Simulation summary

formula  space group  theory  bulk modulus B0 [GPa]
Cd1 Mg2 Ni1  Fm-3m  hybrid DFT (HSE06)  69